With HSE06@PBE, we obtain for RuO4 in C2/c (at 4 GPa) a calculated E_g of 3.43 eV.